DFT results

compound, system, theory, remark, result
otherwise H-covered Si(110), "band of the bend of SiH bonded to three Si (2 modes per cell) beside the reacting site before the step Si2H6(g) → SiH3* + SiH3* (at two bonded surface atoms (bare Si and bare Ge)), 1.3 nm² cell", GGA-PBEsol, "not checked against measurements; rough, from few k-points", "IIR per cell (in-plane, x + y) 570 km/mol"
α-cristobalite SiO2(101) slab bearing 4.9 single silanols (≡Si-OH) per square nanometer of surface, "band of the Mo-Cl stretch of Cl bonded to Mo (one mode per cell) at the reacting site after the step O-MoCl4* + AlMe3 → O-MoMeCl3* + AlMe2Cl (earlier: MoCl5 binds at O-H and loses Cl as HCl), 1.6 nm² per periodic cell", GGA-PBEsol, "not checked against measurements; the product may have lower forms; less sure, as it couples to atoms that were held", IR intensity per cell with the field normal to the surface 14 km/mol
hydroxyl-terminated α-Al2O3(0001) (15.3 μ-OH/nm²), "band of the O-H stretch of hydrogen-bonded OH bonded to two Al and Ru (one mode per cell) at the reacting site after the step Ru(dmbd)(CO)3 → Ru(dmbd)(CO)2* + CO (dmbd = 2,3-dimethylbutadiene), 1.4 nm² per periodic cell", GGA-PBEsol, not checked against measurements; the product may have lower forms, IR intensity per cell with the field normal to the surface 24 km/mol
"hydroxylated hexagonal La2O3(0001), with 10.0 OH per nm²", "band of the bend of OH bonded to three La (mixed with the bend of OH bonded to Hf and two La; the 3rd highest in wavenumber of 4 such; 6 modes per cell) at the reacting site before the step O-H* + O-HfCl3* → (O)2HfCl2* + HCl (earlier: HfCl4 binds at O-H and loses Cl as HCl), 1.2 nm² cell", r²SCAN+rVV10, not checked against measurements; one of several forms of this termination, IR intensity per cell with the field normal to the surface 8.8 km/mol